At the r2SCAN+rVV10 level, the reaction OH* + FC6H4NH2 → C6H5FN* + H2O on amorphous Al2O3 surface with an OH density of 7.2 nm⁻² (supercell area of 1.11 nm²) (remark: one patch of a glass that a learned potential made; the slab has a lower form) shows an atoms-in-molecules (AIM) charge of the reacting Al atom at the transition state of 2.58 e, an atoms-in-molecules (AIM) charge of the reacting O atom at the transition state of -1.30 e, an atoms-in-molecules (AIM) charge of the reacting N atom at the transition state of -1.41 e and an atoms-in-molecules (AIM) charge of the reacting H atom at the transition state of 0.57 e.